Relaxed structures from a DFT study of these cases:
- an O vacancy with added Cl near the interface of SiO2 on Si(001) (model 2)
- an O vacancy near the interface of SiO2 on Si(001) (model 2)

They can include metastable forms and reference structures, such as a clean host or a free molecule. Learned potentials proposed many of the starting structures, and made any amorphous part.

A periodic cell (ClH6O83Si167, net moment 1 μB), relaxed in r2SCAN:
257
Lattice="12.1738 0 0 0 12.1738 0 0.0833 -0.0539 29.9199" pbc="T T T"
H 12.129 8.186 0.056
Si 9.069 6.95 0.192
Si 7.025 10.749 0.537
Si 4.112 5.251 0.662
O 7.854 7.933 0.656
Si 0.935 0.409 0.81
O 8.61 5.573 0.913
H 3.523 1.237 1.12
Si 10.062 3.013 1.095
O 3.865 6.801 1.054
Si 11.163 7.758 1.083
O 2.043 11.423 1.141
Si 4.909 1.764 1.218
Si 0.026 4.1 1.22
Si 10.908 11.646 1.253
Si 7.316 8.841 1.933
O 2.985 9.102 1.885
Si 6.145 0.056 2.21
Si 8.733 4.598 2.226
Si 1.133 2.335 2.295
Si 4.737 3.763 2.368
Si 3.54 7.651 2.411
Si 9.92 1.151 2.481
Si 12.053 6.073 2.46
Si 10.991 9.657 2.46
Si 2.511 10.566 2.453
Si 6.738 4.279 3.532
Si 5.587 8.001 3.503
Si 7.927 0.664 3.634
Si 9.029 9.191 3.617
Si 4.351 11.499 3.613
Si 2.956 3.008 3.677
Si 1.794 6.679 3.702
Si 10.271 5.465 3.818
Si 0.632 10.225 3.825
Si 11.646 1.814 3.873
Si 6.128 6.13 4.898
Si 3.675 1.167 4.974
Si 7.306 2.481 4.987
Si 2.388 4.841 5.049
Si 9.636 7.355 5.044
Si 4.936 9.716 5.013
Si 8.488 10.996 5.017
Si 0.045 12.109 5.129
Si 10.968 3.659 5.155
Si 1.219 8.433 5.167
Si 5.485 1.833 6.349
Si 4.287 5.48 6.308
Si 1.891 0.566 6.417
Si 9.108 3.037 6.425
Si 7.855 6.709 6.407
Si 11.498 7.892 6.433
Si 3.101 9.097 6.402
Si 6.699 10.362 6.404
Si 10.33 11.545 6.405
Si 0.614 4.274 6.484
Si 6.09 0.013 7.739
Si 4.877 3.66 7.718
Si 3.677 7.273 7.744
Si 9.733 1.199 7.766
Si 1.247 2.401 7.77
Si 8.496 4.875 7.765
Si 12.139 6.093 7.816
Si 7.279 8.538 7.773
Si 10.935 9.734 7.782
Si 2.48 10.924 7.775
Si 7.912 0.586 9.114
Si 11.582 1.783 9.12
Si 3.062 3.037 9.119
Si 6.682 4.252 9.127
Si 1.83 6.719 9.12
Si 5.461 7.919 9.133
Si 9.109 9.131 9.131
Si 0.619 10.338 9.117
Si 4.285 11.578 9.126
Si 10.316 5.462 9.153
Si 3.655 1.206 10.505
Si 7.272 2.389 10.468
Si 10.946 3.603 10.468
Si 2.439 4.877 10.455
Si 6.092 6.101 10.481
Si 9.722 7.318 10.486
Si 1.222 8.539 10.507
Si 4.867 9.759 10.489
Si 8.532 10.96 10.505
Si 12.196 12.141 10.516
Si 9.112 2.95 11.801
Si 0.606 4.255 11.795
Si 4.263 5.49 11.821
Si 11.538 7.936 11.848
Si 6.693 10.37 11.838
Si 1.846 0.573 11.899
Si 5.467 1.802 11.882
Si 7.91 6.731 11.851
Si 3.039 9.196 11.867
Si 10.375 11.521 11.891
Si 8.49 4.806 13.071
Si 12.126 6.076 13.134
Si 3.677 7.345 13.142
Si 9.727 1.165 13.234
Si 1.248 2.458 13.165
Si 4.876 3.672 13.196
Si 7.343 8.6 13.217
Si 10.978 9.712 13.319
Si 6.029 12.126 13.257
Si 2.421 10.94 13.365
Si 10.268 5.397 14.44
Si 1.791 6.768 14.394
Si 11.606 1.863 14.508
Si 6.736 4.266 14.518
Si 5.509 7.96 14.507
Si 7.875 0.502 14.583
Si 3.061 3.067 14.551
Si 9.132 9.165 14.697
Si 0.584 10.312 14.779
Si 4.266 11.511 14.75
Si 2.514 5.032 15.734
Si 7.411 2.43 15.815
Si 6.344 6.197 15.806
Si 9.383 7.079 15.803
Si 10.982 3.673 15.892
Si 12.126 0.121 15.977
Si 3.686 1.291 15.978
Si 1.131 8.319 16.048
Si 4.836 9.57 16.105
Si 8.481 10.971 16.153
O 7.867 6.646 16.415
Si 4.234 6.045 17.033
Si 11.462 7.037 17.057
Si 10.095 0.266 17.228
Si 5.612 1.998 17.206
Si 9.337 2.582 17.187
Si 0.606 4.856 17.156
Si 1.764 0.888 17.27
Si 3.213 8.23 17.331
Si 6.716 9.955 17.525
O 5.446 3.384 18.048
O 6.093 0.88 18.278
H 2.13 12.014 18.256
Si 1.466 2.968 18.399
Si 4.284 4.357 18.641
O 11.136 7.477 18.598
O 9.058 3.3 18.655
O 2.994 3.377 18.817
O 10.365 9.98 18.802
O 3.057 8.599 18.93
Si 6.026 11.614 19
Cl 1.321 5.835 19.054
Si 10.617 11.512 19.29
Si 7.17 8.405 19.374
O 6.266 7.033 19.457
Si 10.297 8.519 19.483
O 8.753 8.043 19.562
O 4.529 11.429 19.598
O 0.574 2.827 19.744
O 12.147 11.711 19.823
O 4.782 4.897 20.084
Si 8.934 3.099 20.259
O 7.059 11.605 20.252
Si 3 8.365 20.539
O 8.041 1.799 20.575
Si 5.366 6.306 20.623
H 6.746 9.171 20.567
O 9.664 11.866 20.559
O 2.37 0.031 20.838
O 10.395 2.836 20.881
O 11.04 8.685 20.901
Si 8.211 0.255 21.016
O 8.253 4.373 20.993
O 4.107 7.263 20.998
O 1.504 8.018 21.04
Si 3.713 11.304 20.983
Si 11.974 2.734 21.152
Si 0.79 12.102 21.176
O 3.37 9.758 21.257
Si 12.218 7.944 21.729
O 0.209 1.306 21.787
O 11.741 6.407 21.793
O 6.312 5.917 21.889
O 0.179 3.878 22.209
O 4.624 11.792 22.219
Si 7.335 4.718 22.295
O 0.65 10.956 22.282
H 8.077 0.095 22.465
O 6.569 3.358 22.751
Si 12.029 5.288 22.907
O 12.224 8.639 23.202
O 8.23 5.186 23.569
Si 12.204 10.219 23.562
O 1.151 5.783 23.717
Si 4.6 0.02 23.779
O 4.923 1.593 23.836
O 10.704 10.791 23.786
O 10.809 5.256 23.951
Si 6.107 2.632 24.124
O 3.134 11.877 24.385
Si 9.427 4.772 24.588
O 5.707 11.409 24.64
O 9.546 3.16 24.727
O 7.327 1.832 24.846
O 8.205 10.645 24.777
O 5.586 6.374 24.95
O 6.316 8.891 24.949
O 0.95 10.493 24.874
O 3.236 5.192 25.014
Si 9.724 11.102 25.034
O 5.531 3.77 25.104
Si 1.652 5.394 25.185
O 9.664 0.537 25.269
Si 6.726 10.399 25.354
Si 8.829 1.913 25.457
Si 4.745 5.107 25.502
Si 2.381 10.966 25.48
O 0.965 3.974 25.607
Si 6.046 7.612 25.879
O 3.302 9.696 25.878
O 9.214 5.461 26.045
O 1.292 6.614 26.196
O 10.313 10.166 26.213
O 2.914 2.459 26.549
O 7.389 7.247 26.701
O 0.451 1.554 26.815
Si 1.377 2.908 26.764
O 4.87 7.922 26.945
O 2.156 11.759 26.869
O 8.763 2.249 27.034
O 6.674 10.539 26.986
O 4.731 5.175 27.12
H 3.623 2.646 27.174
Si 8.288 6.025 27.251
Si 3.73 9.001 27.287
O 12.023 8.497 27.493
Si 1.098 7.427 27.586
Si 11.132 9.869 27.563
Si 0.907 0.227 27.662
O 7.312 4.819 27.746
O 12.011 11.205 27.842
O 2.43 8.292 27.935
O 5.44 2.924 28.076
O 1.146 3.689 28.145
Si 5.778 4.518 28.147
O 5.509 0.302 28.264
O 4.407 10.071 28.314
Si 5.829 10.873 28.357
O 9.281 0.157 28.492
Si 8.875 1.726 28.542
O 9.158 6.592 28.503
O 0.921 6.276 28.732
O 10.006 9.788 28.753
Si 5.865 1.682 29.042
O 1.279 0.737 29.16
O 7.458 1.824 29.309
Si 1.315 4.786 29.297
O 9.882 2.649 29.405
O 5.501 5.13 29.609
Si 9.392 11.094 29.576
O 2.888 4.721 29.747

A periodic cell (ClH6O83Si167, charge +1), relaxed in r2SCAN:
257
Lattice="12.1738 0 0 0 12.1738 0 0.0833 -0.0539 29.9199" pbc="T T T"
H 12.125 8.188 0.059
Si 9.069 6.958 0.208
Si 7.022 10.753 0.532
Si 4.108 5.254 0.665
O 7.851 7.941 0.662
Si 0.932 0.411 0.809
O 8.603 5.583 0.927
H 3.523 1.237 1.117
Si 10.061 3.014 1.087
O 3.859 6.804 1.058
Si 11.164 7.762 1.091
O 2.041 11.426 1.142
Si 4.909 1.766 1.215
Si 0.024 4.104 1.214
Si 10.906 11.647 1.252
Si 7.311 8.849 1.935
O 2.981 9.104 1.888
Si 6.143 0.058 2.207
Si 8.732 4.595 2.227
Si 1.131 2.338 2.291
Si 4.733 3.763 2.368
Si 3.536 7.654 2.413
Si 9.918 1.154 2.477
Si 12.052 6.072 2.462
Si 10.99 9.661 2.463
Si 2.509 10.569 2.453
Si 6.735 4.277 3.531
Si 5.585 8.004 3.504
Si 7.926 0.665 3.63
Si 9.027 9.193 3.617
Si 4.351 11.501 3.611
Si 2.953 3.008 3.675
Si 1.792 6.679 3.703
Si 10.27 5.462 3.818
Si 0.631 10.227 3.827
Si 11.644 1.816 3.869
Si 6.126 6.129 4.893
Si 3.673 1.167 4.972
Si 7.304 2.481 4.986
Si 2.388 4.84 5.048
Si 9.634 7.354 5.04
Si 4.934 9.717 5.013
Si 8.486 10.997 5.014
Si 0.043 12.111 5.126
Si 10.968 3.658 5.153
Si 1.217 8.433 5.166
Si 5.482 1.832 6.347
Si 4.287 5.481 6.305
Si 1.89 0.566 6.414
Si 9.107 3.036 6.421
Si 7.852 6.707 6.402
Si 11.496 7.89 6.43
Si 3.099 9.096 6.401
Si 6.699 10.363 6.403
Si 10.329 11.543 6.4
Si 0.613 4.272 6.482
Si 6.089 0.014 7.737
Si 4.878 3.661 7.714
Si 3.676 7.272 7.743
Si 9.731 1.196 7.759
Si 1.246 2.401 7.767
Si 8.496 4.875 7.761
Si 12.137 6.09 7.814
Si 7.274 8.534 7.767
Si 10.932 9.732 7.777
Si 2.478 10.923 7.77
Si 7.914 0.587 9.111
Si 11.579 1.78 9.113
Si 3.063 3.039 9.112
Si 6.686 4.248 9.123
Si 1.828 6.714 9.118
Si 5.46 7.916 9.132
Si 9.104 9.125 9.123
Si 0.615 10.336 9.11
Si 4.284 11.575 9.119
Si 10.315 5.461 9.151
Si 3.662 1.207 10.492
Si 7.283 2.391 10.47
Si 10.937 3.597 10.461
Si 2.436 4.873 10.456
Si 6.095 6.095 10.475
Si 9.719 7.318 10.483
Si 1.221 8.537 10.499
Si 4.862 9.758 10.486
Si 8.523 10.951 10.491
Si 12.191 12.138 10.507
Si 9.115 2.955 11.817
Si 0.595 4.242 11.786
Si 4.269 5.477 11.815
Si 7.908 6.728 11.849
Si 11.537 7.942 11.843
Si 6.687 10.373 11.836
Si 1.852 0.572 11.874
Si 5.477 1.791 11.871
Si 3.035 9.189 11.863
Si 10.361 11.516 11.871
Si 8.491 4.818 13.091
Si 12.112 6.069 13.114
Si 3.689 7.336 13.131
Si 9.713 1.14 13.228
Si 1.239 2.441 13.151
Si 4.893 3.655 13.185
Si 7.332 8.599 13.207
Si 10.976 9.724 13.311
Si 2.431 10.953 13.343
Si 6.034 12.127 13.265
Si 1.795 6.726 14.353
Si 11.6 1.8 14.484
Si 3.071 3.023 14.519
Si 6.734 4.261 14.531
Si 10.27 5.421 14.46
Si 5.506 7.961 14.513
Si 7.869 0.515 14.605
Si 9.114 9.195 14.681
Si 4.267 11.503 14.747
Si 0.589 10.366 14.751
Si 2.565 5.004 15.689
Si 10.934 3.614 15.811
Si 6.326 6.195 15.81
Si 9.338 7.111 15.797
Si 7.4 2.442 15.853
Si 1.214 8.362 15.925
Si 3.672 1.268 15.984
Si 12.137 0.134 16.053
Si 4.861 9.579 16.115
Si 8.472 10.984 16.175
O 7.847 6.661 16.426
Si 0.713 4.255 16.906
Si 11.37 7.609 16.979
Si 4.222 6.026 17.062
Si 5.578 1.984 17.209
Si 9.33 2.591 17.223
Si 10.089 0.251 17.296
Si 3.23 8.228 17.301
Si 1.833 0.773 17.38
Si 6.735 9.959 17.561
O 5.333 3.333 18.09
O 11.197 8.602 18.238
H 2.205 11.755 18.183
O 6.051 0.846 18.256
Cl 12.136 5.866 18.277
Si 1.523 2.829 18.553
O 9.11 3.392 18.658
Si 4.272 4.376 18.725
O 2.998 8.549 18.893
O 2.909 3.541 19.048
Si 6.033 11.617 19.049
O 8.867 7.829 19.297
Si 7.296 8.355 19.315
O 6.286 7.074 19.471
Si 10.185 8.755 19.497
O 9.67 10.265 19.465
Si 10.41 11.71 19.502
O 4.53 11.393 19.624
O 0.464 2.896 19.775
O 11.998 11.654 19.889
O 4.861 4.932 20.12
Si 8.884 3.257 20.266
O 7.072 11.735 20.291
O 7.837 2.058 20.531
Si 2.962 8.341 20.506
H 7.12 9.147 20.554
O 9.636 0.252 20.729
Si 5.4 6.361 20.655
O 2.296 0.032 20.763
O 11.054 8.551 20.814
O 1.484 7.863 20.942
O 10.312 2.95 20.957
O 8.245 4.558 20.99
O 4.117 7.3 20.975
Si 3.637 11.296 20.968
Si 8.075 0.555 21.077
Si 11.888 2.746 21.204
O 3.232 9.757 21.212
Si 0.73 12.088 21.181
Si 12.22 7.856 21.687
O 0.137 1.295 21.768
O 11.737 6.324 21.783
O 6.313 6.02 21.95
O 4.526 11.767 22.217
O 0.17 3.827 22.292
Si 7.346 4.817 22.334
O 0.669 10.959 22.302
H 7.863 0.428 22.519
O 6.596 3.441 22.771
Si 12.034 5.26 22.953
O 0.069 8.611 23.125
O 8.26 5.256 23.599
Si 12.216 10.179 23.555
O 1.168 5.788 23.715
Si 4.583 0.029 23.771
O 4.96 1.594 23.759
O 10.711 10.739 23.779
O 10.831 5.277 24.009
Si 6.114 2.653 24.11
O 3.127 11.916 24.416
Si 9.437 4.791 24.622
O 5.703 11.401 24.598
O 9.54 3.175 24.715
O 7.328 1.846 24.834
O 8.202 10.654 24.752
O 6.326 8.886 24.943
O 0.972 10.436 24.859
O 3.248 5.229 25.021
O 5.621 6.358 24.96
Si 9.724 11.096 25.018
O 5.496 3.75 25.107
O 9.672 0.539 25.22
Si 1.663 5.407 25.194
Si 6.722 10.402 25.333
Si 8.836 1.914 25.439
Si 4.753 5.11 25.513
Si 2.383 10.96 25.482
O 0.987 3.978 25.601
Si 6.062 7.611 25.881
O 3.329 9.706 25.869
O 9.226 5.458 26.083
O 1.277 6.625 26.192
O 10.301 10.175 26.212
O 2.919 2.447 26.562
O 7.402 7.258 26.713
O 0.454 1.559 26.81
Si 1.385 2.91 26.765
O 4.875 7.918 26.935
O 2.131 11.736 26.873
O 8.777 2.235 27.018
O 6.666 10.557 26.963
O 4.735 5.178 27.129
H 3.632 2.663 27.174
Si 8.292 6.033 27.275
Si 3.74 9.002 27.279
O 12.02 8.509 27.492
Si 1.095 7.438 27.585
Si 11.12 9.875 27.564
Si 0.894 0.23 27.663
O 7.313 4.827 27.76
O 11.986 11.219 27.844
O 2.431 8.303 27.919
O 5.437 2.931 28.08
O 1.144 3.699 28.139
Si 5.779 4.523 28.158
O 5.505 0.307 28.259
O 4.415 10.068 28.309
Si 5.831 10.88 28.345
O 9.277 0.153 28.49
Si 8.877 1.724 28.533
O 9.163 6.6 28.522
O 0.926 6.287 28.731
O 9.995 9.785 28.754
Si 5.865 1.686 29.038
O 1.272 0.739 29.159
O 7.459 1.829 29.297
Si 1.315 4.794 29.293
O 9.883 2.648 29.397
O 5.501 5.134 29.62
Si 9.387 11.094 29.577
O 2.886 4.723 29.747

A periodic cell (ClH6O83Si167, net moment 1 μB), relaxed in r2SCAN:
257
Lattice="12.1738 0 0 0 12.1738 0 0.0833 -0.0539 29.9199" pbc="T T T"
H 12.121 8.171 0.058
Si 9.071 6.938 0.213
Si 7.027 10.733 0.535
Si 4.11 5.231 0.668
O 7.852 7.92 0.662
Si 0.937 0.392 0.81
O 8.607 5.562 0.929
H 3.527 1.216 1.114
Si 10.067 2.995 1.091
O 3.858 6.781 1.057
Si 11.166 7.742 1.095
O 2.046 11.405 1.138
Si 4.912 1.745 1.217
Si 0.031 4.083 1.217
Si 10.91 11.627 1.252
Si 7.315 8.828 1.938
O 2.987 9.082 1.883
Si 6.147 0.037 2.209
Si 8.737 4.575 2.231
Si 1.137 2.317 2.293
Si 4.738 3.741 2.37
Si 3.54 7.632 2.414
Si 9.923 1.133 2.478
Si 12.058 6.052 2.463
Si 10.994 9.641 2.465
Si 2.514 10.547 2.451
Si 6.742 4.253 3.533
Si 5.589 7.98 3.505
Si 7.931 0.642 3.632
Si 9.032 9.17 3.619
Si 4.355 11.477 3.612
Si 2.959 2.985 3.679
Si 1.798 6.657 3.705
Si 10.277 5.44 3.821
Si 0.639 10.203 3.826
Si 11.65 1.793 3.871
Si 6.131 6.105 4.897
Si 3.68 1.143 4.975
Si 7.311 2.457 4.989
Si 9.641 7.331 5.044
Si 4.94 9.693 5.014
Si 8.492 10.974 5.016
Si 2.394 4.817 5.051
Si 0.053 12.087 5.125
Si 10.976 3.635 5.157
Si 1.223 8.41 5.168
Si 5.491 1.806 6.35
Si 4.294 5.455 6.311
Si 1.897 0.541 6.417
Si 9.116 3.011 6.424
Si 7.859 6.681 6.404
Si 11.504 7.865 6.434
Si 3.105 9.07 6.404
Si 6.705 10.337 6.404
Si 10.341 11.516 6.398
Si 0.621 4.247 6.487
Si 6.098 -0.012 7.74
Si 4.885 3.633 7.719
Si 3.682 7.246 7.748
Si 9.747 1.168 7.756
Si 1.255 2.375 7.773
Si 8.505 4.849 7.765
Si 12.146 6.065 7.819
Si 7.281 8.507 7.769
Si 10.94 9.706 7.78
Si 2.483 10.896 7.772
Si 7.932 0.554 9.104
Si 11.589 1.751 9.118
Si 3.071 3.01 9.121
Si 6.694 4.221 9.126
Si 1.836 6.687 9.126
Si 5.468 7.891 9.134
Si 9.112 9.095 9.124
Si 0.623 10.308 9.115
Si 4.29 11.549 9.119
Si 10.324 5.433 9.157
Si 3.668 1.174 10.501
Si 7.306 2.356 10.457
Si 10.95 3.569 10.467
Si 2.445 4.846 10.464
Si 6.102 6.07 10.478
Si 9.73 7.291 10.489
Si 1.227 8.51 10.508
Si 4.866 9.734 10.488
Si 8.532 10.919 10.492
Si 12.2 12.109 10.513
Si 9.127 2.924 11.818
Si 0.607 4.212 11.796
Si 4.279 5.451 11.822
Si 6.692 10.346 11.834
Si 1.856 0.539 11.891
Si 5.506 1.752 11.851
Si 7.917 6.699 11.851
Si 11.547 7.91 11.856
Si 3.043 9.164 11.869
Si 10.37 11.478 11.874
Si 8.513 4.792 13.092
Si 12.122 6.036 13.128
Si 3.685 7.312 13.14
Si 9.727 1.104 13.224
Si 1.249 2.412 13.166
Si 4.93 3.611 13.154
Si 7.335 8.574 13.202
Si 10.983 9.694 13.325
Si 6.041 12.098 13.267
Si 2.424 10.912 13.367
Si 1.8 6.694 14.374
Si 11.599 1.775 14.494
Si 3.119 2.993 14.487
Si 6.75 4.238 14.519
Si 10.28 5.394 14.472
Si 5.511 7.936 14.511
Si 7.878 0.492 14.604
Si 9.111 9.159 14.675
Si 0.59 10.303 14.795
Si 4.269 11.482 14.755
Si 2.615 4.949 15.647
Si 7.423 2.426 15.848
Si 10.982 3.6 15.823
Si 6.339 6.17 15.807
Si 9.358 7.093 15.805
Si 3.677 1.255 15.985
Si 1.162 8.271 15.99
Si 12.154 0.109 16.06
Si 4.855 9.55 16.115
Si 8.483 10.957 16.168
O 7.853 6.637 16.419
Si 0.799 4.184 16.827
Si 4.234 5.996 17.044
Si 11.301 7.568 17.117
Si 5.59 1.98 17.198
Si 9.36 2.576 17.217
Si 10.1 0.222 17.296
Si 3.22 8.186 17.294
Si 1.838 0.771 17.399
Si 6.734 9.953 17.557
O 5.351 3.324 18.089
O 11.008 8.871 18.064
H 2.226 11.717 18.148
O 6.067 0.844 18.248
Si 1.527 2.855 18.529
Cl 11.594 6.091 18.602
O 9.106 3.365 18.657
Si 4.279 4.363 18.719
O 3.018 8.519 18.892
Si 6.051 11.62 19.045
O 2.93 3.518 19.062
O 8.864 7.887 19.342
Si 7.287 8.371 19.325
O 6.317 7.057 19.468
Si 10.177 8.837 19.458
Si 10.406 11.744 19.526
O 9.626 10.326 19.636
O 4.55 11.397 19.63
O 0.457 2.909 19.751
O 11.997 11.689 19.907
O 4.868 4.934 20.115
Si 8.888 3.278 20.264
O 7.09 11.765 20.288
Si 2.987 8.328 20.502
O 7.816 2.105 20.566
Si 5.421 6.357 20.647
H 7.049 9.16 20.557
O 9.651 0.368 20.716
O 11.172 8.576 20.677
O 2.311 0.057 20.764
O 10.316 3.007 20.972
O 8.246 4.584 20.984
O 4.164 7.322 20.986
O 1.539 7.8 20.975
Si 3.637 11.298 20.957
Si 8.08 0.595 21.074
Si 0.743 -0.038 21.181
Si 11.897 2.786 21.182
O 3.209 9.764 21.19
Si 0.068 7.867 21.64
O 0.154 1.343 21.77
O 11.691 6.366 21.814
O 6.314 6.018 21.96
O 4.524 11.743 22.222
O 0.194 3.871 22.266
Si 7.355 4.822 22.331
O 0.689 11.025 22.324
H 7.877 0.436 22.516
O 6.608 3.446 22.782
Si 12.031 5.284 22.949
O 0.066 8.649 23.068
Si 12.224 10.201 23.535
O 8.271 5.255 23.601
O 1.164 5.807 23.722
Si 4.588 0.018 23.767
O 4.968 1.582 23.75
O 10.716 10.751 23.778
O 10.844 5.258 24.027
Si 6.118 2.646 24.107
O 3.135 11.913 24.426
Si 9.443 4.782 24.622
O 5.706 11.392 24.602
O 9.536 3.166 24.723
O 7.324 1.839 24.844
O 8.207 10.64 24.752
O 6.329 8.874 24.944
O 0.974 10.425 24.856
O 3.248 5.225 25.02
O 5.628 6.344 24.967
Si 9.728 11.09 25.015
O 5.487 3.734 25.11
O 9.667 0.53 25.234
Si 1.663 5.403 25.189
Si 6.727 10.392 25.331
Si 8.832 1.906 25.445
Si 4.752 5.098 25.513
Si 2.384 10.95 25.479
O 0.996 3.967 25.594
Si 6.066 7.6 25.883
O 3.33 9.695 25.869
O 9.229 5.448 26.086
O 1.282 6.61 26.205
O 10.307 10.163 26.207
O 2.92 2.429 26.575
O 7.405 7.25 26.719
O 0.458 1.549 26.81
Si 1.387 2.903 26.762
O 4.877 7.907 26.936
O 2.131 11.721 26.873
O 8.776 2.227 27.025
O 6.673 10.541 26.963
O 4.731 5.163 27.13
H 3.637 2.668 27.174
Si 8.293 6.021 27.276
Si 3.743 8.993 27.279
O 12.025 8.499 27.496
Si 1.1 7.428 27.592
Si 11.123 9.865 27.561
Si 0.897 0.219 27.663
O 7.311 4.816 27.758
O 11.986 11.211 27.844
O 2.436 8.294 27.923
O 5.441 2.916 28.08
O 1.138 3.697 28.132
Si 5.779 4.508 28.157
O 5.517 0.293 28.258
O 4.421 10.058 28.308
Si 5.839 10.865 28.345
O 9.275 0.14 28.494
Si 8.879 1.712 28.538
O 9.165 6.582 28.525
O 0.935 6.279 28.743
O 9.996 9.773 28.748
Si 5.869 1.672 29.041
O 1.275 0.725 29.159
O 7.462 1.821 29.303
Si 1.318 4.78 29.296
O 9.888 2.632 29.4
O 5.503 5.116 29.621
Si 9.39 11.078 29.578
O 2.891 4.699 29.744
